DFT results

monoclinic HfO2, Tc on Hf's site, net spin 0 μB at charge -3 and 1 μB at charge -4, in a metastable form at charge -3
functional: DD-r²SCAN
remark: one charge is never the lowest (negative U); a lower electronic state was found; such values missed their lab check
E_rel (q = -3, from the q = -4 geometry): 1.06 eV
dimensionless Huang–Rhys coupling constant S for the defect relaxing in charge state -3 from its charge -4 geometry: 33
effective mode energy in charge state -3, one-dimensional -3/-4 configuration coordinate: 26 meV
E_rel (q = -4, from the q = -3 geometry): 1.10 eV
dimensionless Huang–Rhys coupling constant S for the defect relaxing in charge state -4 from its charge -3 geometry: 33
effective mode energy in charge state -4, one-dimensional -3/-4 configuration coordinate: 27 meV